Calculated properties

compound	space group	method	calculated G0W0+SOC direct band gap [eV]	calculated G0W0+SOC direct–fundamental gap difference [eV]
Sb2TeSe2	C2/m	G0W0@r2SCAN (with r2SCAN's spin-orbit coupling added)	0.63	0.16
InAsTe3	Cmc21	G0W0@r2SCAN (with r2SCAN's spin-orbit coupling added)	0.75	0.30
orthorhombic yttrium fluoride	Pnma	G0W0@r2SCAN (with r2SCAN's spin-orbit coupling added)	12.25	0.00
GaScO3	C2/m	G0W0@r2SCAN (with r2SCAN's spin-orbit coupling added)	6.05	0.00